First-principles data

formula & case & theory & remark & result \\
\hline
polar orthorhombic Hf$_{0.5}$Zr$_{0.5}$O$_2$ (space group 29) with a cation-site Ce fraction of 12.5% & (001) layer under equibiaxial strain of -2%, one Hf$_{14}$Zr$_{14}$Ce$_4$O$_{64}$ special quasi-random cell, domain-wall-free switching with interchange of spacer and polar sublayers & r²SCAN+rVV10 & this method missed its lab check; real films switch at far lower fields & intrinsic coercive field from max. dE/dP along the path, forward switching 10.7 MV/cm; homogeneous-switching coercive field from the path's steepest slope, backward 9.1 MV/cm \\
aqueous cleavage of the Si-H bond of Si-H at a corner of a ten-atom cage cut from silicon and capped with H, as on a (111) face (a cluster model of silicon) by HF with H3O⁺ & 3 additional explicit water molecules, 1 M preassociated etchant, direct pathway without adduct formation & PBE0-D3(BJ)/SMD//B3LYP-D4 & this method missed its lab check & Gibbs energy change ΔG for forming the prereaction complex from the separated reactants at 25 °C 27.9 kJ mol⁻¹; free energy change at 25 °C from the separate reactants to the transition state for Si-F bond making, Si-H bond breaking and H transfer 136.9 kJ mol⁻¹; Gibbs energy ΔG of the post-reactive complex relative to the reactants at infinite separation (25 °C) -21.7 kJ mol⁻¹ \\
Ca-Zr co-doped wurtzite AlN with 16.7% Ca and 16.7% Zr on the cation sites & (0001) film, +3% biaxial strain, one Al$_{32}$Ca$_8$Zr$_8$N$_{48}$ SQS, lowest-barrier unconstrained switching path found, 48 f.u. & LDA & not checked against measurements & energy barrier to polarisation reversal, ΔE$_b$ 29.5 meV per formula unit \\
H elimination from adsorbed SiH$_3$Cl to adsorbed SiH$_2$Cl on Si-terminated PtSi(011) (lattice axes b < a < c) carrying 5.1 F/nm² & 1.58 nm² surface supercell & rev-vdW-DF2 & this method missed its lab check on clean surfaces' barriers; the top lies below the separated reactants or products & E$_a$ from the adsorbed reactant 0.44 eV \\
interstitial H in amorphous In-Sn-Zn oxide (In:Sn:Zn = 1:1:1) & 150-atom sample no. 1 & DD-PBE0 & a learned potential made the glass; the activation energy is too high, to judge by measurements on In-Ga-Zn oxides & percolation barrier for migration, referenced to the deepest site, charge +1 1.65 eV \\
Pca2_1 HfO$_2$(111) ferroelectric capacitor with Au(111) electrodes under short-circuit boundary conditions & thickness 6 cation planes, fcc-Au strained in plane to the ferroelectric, atomically sharp interfaces, monodomain, polarization with respect to the cubic fluorite phase & RPBE on r²SCAN+rVV10 geometries & the same calculation in r2SCAN+rVV10 missed its lab check; the electrode is strained by up to 7.7%; an electrode reconstructed; includes any change in the interface's bonding & ferroelectric modulation of the electron barrier height (polarisation away from minus towards the electrode) 0.52 eV \\
gaseous Ga(OEt)3 & name: triethoxogallium & binary-encounter-Bethe (BEB) theory on Hartree-Fock orbitals with an ωB97M-V threshold & this method missed its lab check & maximum total EI cross section 22.8 Å² \\
amorphous indium gallium zinc oxide with an atomic ratio of In:Ga:Zn = 3:2:1 & O atom (bonded to 3 Ga; 1.75 Å from the defect) at interstitial H (charge +1; as a hydroxyl; nearest metals Ga at 2.4 Å, In at 2.6 Å, Ga at 2.7 Å, Ga at 3.1 Å and Ga at 3.2 Å) & HSE06 on r²SCAN geometries & such values missed their lab check; a learned potential made the glass; includes a lasting rearrangement of the glass & ¹⁷O quadrupole coupling constant (C_Q) 4.18 MHz \\